TlNF (P21/c) by r2SCAN+rVV10 -> hole eff. mass (b direction) 1.9 m_e, hole effective mass along [001] 2.3 m_e, m$_h$* normal to the bc plane 12 m_e
lanthanum tantalate (LaTaO$_4$) (Pbca) by r2SCAN -> a-axis hole mass m$_h$,a 1.2 m_e, hole eff. mass (b direction) 2.1 m_e, hole effective mass along [001] 3.3 m_e
K$_2$SrUTe$_4$ (P2/m) by r2SCAN+rVV10 -> hole eff. mass (b direction) 0.40 m_e, m* of holes at 7° from the a-axis 4.5 m_e, hole effective mass at 7° from the normal to the ab plane 11 m_e
C$_{12}$H$_{20}$N$_2$O$_2$ (C2/c) by r2SCAN+rVV10 -> hole effective mass at 5° from the c axis 15 m_e
Fr$_3$Al$_2$H$_9$ (P6$_3$/mmc) by r2SCAN -> hole eff. mass (ab plane) 7.2 m_e, hole effective mass along [001] 8.6 m_e
La$_2$SiO$_4$(CO$_3$) (P$\bar{1}$) by r2SCAN -> effective hole mass 19° away from the [111] direction 1.4 m_e, effective hole mass 8° away from the [1$\bar{1}$0] direction 4.6 m_e, hole effective mass at 21° from the c axis 6.4 m_e
CrAmO$_3$ (Pnma) by r2SCAN+U -> hole eff. mass (b direction) 1.6 m_e, a-axis hole mass m$_h$,a 7.2 m_e, hole effective mass along [001] 8.2 m_e
ScIn$_3$S$_6$ (P2$_1$/m) by r2SCAN -> hole eff. mass (b direction) 0.94 m_e, hole effective mass at 9° from the normal to the ab plane 1.5 m_e, m* of holes at 9° from the a-axis 6.0 m_e
ordered Mg$_{0.75}$Cd$_{0.25}$Te (P$\bar{4}$m2) by r2SCAN+rVV10 -> hole eff. mass (ab plane) 0.81 m_e, hole effective mass along [001] 1.3 m_e
BaAgB$_3$S$_6$ (Cc) by r2SCAN -> hole eff. mass (b direction) 1.7 m_e, m* of holes at 6° from the a-axis 2.0 m_e, hole effective mass at 6° from the normal to the ab plane 3.4 m_e
KInSbH (R3m) by r2SCAN+rVV10 -> hole eff. mass (ab plane) 0.30 m_e
C$_{12}$H$_{16}$N$_2$ (P2$_1$/c) by r2SCAN+rVV10 -> m$_h$* (2° from a*) 2.1 m_e, hole eff. mass (b direction) 3.1 m_e, hole effective mass at 2° from the c axis 17 m_e
La$_5$Mo$_2$O$_{12}$ (P1) by r2SCAN+U -> hole effective mass at 3° from the b axis 5.7 m_e
1:2 ordered perovskite barium magnesium niobate by r2SCAN -> hole eff. mass (ab plane) 2.1 m_e, hole effective mass along [001] 2.1 m_e
K$_3$NbTe$_2$S$_2$ (Fmm2) by r2SCAN+rVV10 -> hole eff. mass (b direction) 0.51 m_e, hole effective mass along [001] 0.77 m_e, a-axis hole mass m$_h$,a 6.5 m_e
Na$_3$CeNp$_2$Te$_6$ (C2/m) by r2SCAN+rVV10 -> m* of holes at 3° from the a-axis 3.3 m_e, hole eff. mass (b direction) 9.2 m_e, hole effective mass at 3° from the normal to the ab plane 17 m_e
C$_{19}$H$_{12}$O$_2$S (P$\bar{1}$) by r2SCAN+rVV10 -> hole effective mass at 2° from the b axis 1.3 m_e, hole effective mass at 12° from the normal to the ab plane 2.2 m_e
BaCF (C2/m) by r2SCAN -> a-axis hole mass m$_h$,a 6.0 m_e, hole eff. mass (b direction) 16 m_e
Cs$_3$Ca$_2$Br$_7$ (I4/mmm) by r2SCAN+rVV10 -> hole eff. mass (ab plane) 3.9 m_e, hole effective mass along [001] 8.8 m_e
Na$_4$In$_3$GaO$_8$ (R$\bar{3}$m) by r2SCAN -> hole eff. mass (ab plane) 2.5 m_e
Li$_2$BeI$_4$ (I$\bar{4}$2m) by r2SCAN+rVV10 -> hole eff. mass (ab plane) 1.5 m_e, hole effective mass along [001] 1.1 m_e
Rb$_2$Hg$_3$Sn$_2$S$_8$ (P2$_1$/c) by r2SCAN+rVV10 -> hole eff. mass (b direction) 2.6 m_e, hole effective mass along [001] 6.6 m_e, m$_h$* normal to the bc plane 22 m_e
TlPd$_2$S$_3$ (P$\bar{3}$m1) by r2SCAN -> hole eff. mass (ab plane) 0.70 m_e, hole effective mass along [001] 0.38 m_e
Ag$_2$HfS$_3$ (C2/m) by r2SCAN -> hole eff. mass (b direction) 0.50 m_e, m$_h$* (3° from a*) 0.68 m_e, hole effective mass at 3° from the c axis 0.98 m_e
C2H7N4SBr (P-1) by r2SCAN+rVV10 -> hole effective mass at 8° from the normal to the ab plane 2.0 m_e, m$_h$* (10° from a*) 4.7 m_e, hole effective mass at 3° from the b axis 9.0 m_e
RbBiCoF6 (P3) by r2SCAN+U -> hole eff. mass (ab plane) 5.7 m_e
NH$_4$SbO$_2$ (P2$_1$/c) by r2SCAN+rVV10 -> hole eff. mass (b direction) 1.3 m_e, hole effective mass at 15° from the c axis 2.3 m_e, m$_h$* (15° from a*) 3.6 m_e
SrZnOTe (P212121) by r2SCAN -> a-axis hole mass m$_h$,a 0.90 m_e, hole effective mass along [001] 3.0 m_e, hole eff. mass (b direction) 3.2 m_e
C18H19NO2 (P-1) by r2SCAN+rVV10 -> effective hole mass 4° away from the [1$\bar{1}$0] direction 12 m_e, hole effective mass along [001] 22 m_e
Cs$_4$CuAuP$_2$ (C2/m) by r2SCAN+rVV10 -> hole eff. mass (b direction) 0.82 m_e, hole effective mass at 4° from the c axis 1.0 m_e, m$_h$* (4° from a*) 4.5 m_e
AgPdInF$_6$ (P4$_2$nm) by r2SCAN -> hole eff. mass (ab plane) 6.6 m_e
Rb2HfO2(OH)2 (C2/m) by r2SCAN -> hole eff. mass (b direction) 1.2 m_e, hole effective mass along [001] 2.1 m_e